lanthanum zirconium oxide (Fd-3m), antisite La on the Zr sublattice | r2SCAN with HSE06 band edges | (0/-1) charge transition level above the VBM 1.02 eV | (0/-1) charge transition level below the CBM 4.58 eV | (-1/-2) charge transition level above the VBM 4.78 eV | (-1/-2) charge transition level below the CBM 0.83 eV
Bi2TeO6 (P21/c), substitutional Sn on the Bi site | DFT-HSE06 (remark: further charges may be stable) | (+1/-1) charge transition level above the VBM 2.48 eV | (+1/-1) charge transition level below the CBM 2.43 eV
TlTaS3 (Pnma), substitutional Cl on the S site, 4c site (0.25, 0.25, 0.79) | DFT-HSE06 | (+1/0) charge transition level above the VBM 1.09 eV | (+1/0) charge transition level below the CBM 0.00 eV
stannite Cu2ZnSiTe4 (I-42m), Mg on Cu's site | DFT-HSE06 (remark: further charges may be stable) | (+1/0) charge transition level above the VBM 1.12 eV | (+1/0) charge transition level below the CBM 0.02 eV
BaAsSe3 (P21/c), substitutional Cl on the Se site, Wyckoff 4e, x = 0.13, y = 0.19, z = 0.95 | DFT-HSE06 (remark: further charges may be stable) | (+1/-1) charge transition level above the VBM 1.17 eV | (+1/-1) charge transition level below the CBM 1.25 eV
AgZnGaTe3 (Cm), F on Te's site, site 2a at 0.5 0 0.73 | r2SCAN+rVV10 with HSE06 band edges | (+1/-1) charge transition level above the VBM 0.47 eV | (+1/-1) charge transition level below the CBM 0.51 eV
kappa-aluminum(III) oxide, substitutional Co on the Al site, Wyckoff site 4a, x = 0.18, y = 0.66, z = 0.01 | r2SCAN with HSE06 band edges | (+1/0) charge transition level above the VBM 1.43 eV | (+1/0) charge transition level below the CBM 5.57 eV | (0/-1) charge transition level above the VBM 3.47 eV | (0/-1) charge transition level below the CBM 3.53 eV | (-1/-2) charge transition level above the VBM 6.06 eV | (-1/-2) charge transition level below the CBM 0.94 eV
LiMg2RuH7 (P63/mmc), substitutional Zn on the Li site | r2SCAN with HSE06 band edges | (+1/-1) charge transition level above the VBM 3.73 eV | (+1/-1) charge transition level below the CBM 0.81 eV
Ga2Al2As2O9 (Pbam), antisite Ga on the As sublattice | DFT-HSE06 (remark: further charges may be stable) | (0/-1) charge transition level above the VBM 3.46 eV | (0/-1) charge transition level below the CBM 1.54 eV | (-1/-2) charge transition level above the VBM 4.23 eV | (-1/-2) charge transition level below the CBM 0.77 eV
monoclinic ZrO2 (P21/c), S on O's site, site 4e at 0.43 0.17 0.66 | DD-RSH-CAM (remark: further charges may be stable) | (+4/+2) charge transition level above the VBM 2.30 eV | (+4/+2) charge transition level below the CBM 3.98 eV | (+2/0) charge transition level above the VBM 2.86 eV | (+2/0) charge transition level below the CBM 3.42 eV | (0/-2) charge transition level above the VBM 5.89 eV | (0/-2) charge transition level below the CBM 0.38 eV
Bi2Si3O9 (P63/m), vacancy on the Si sublattice | r2SCAN with HSE06 band edges | (0/-1) charge transition level above the VBM 1.83 eV | (0/-1) charge transition level below the CBM 3.26 eV | (-1/-2) charge transition level above the VBM 1.97 eV | (-1/-2) charge transition level below the CBM 3.12 eV | (-2/-4) charge transition level above the VBM 2.92 eV | (-2/-4) charge transition level below the CBM 2.17 eV
ordered Hf0.5Zr0.5O2 (Pc), vacancy on the O sublattice adjacent to substitutional La on the Hf site, atomically ordered alloy | DFT-HSE06 | (-1/-2) charge transition level above the VBM 5.17 eV | (-1/-2) charge transition level below the CBM 0.41 eV | (-2/-3) charge transition level above the VBM 5.19 eV | (-2/-3) charge transition level below the CBM 0.39 eV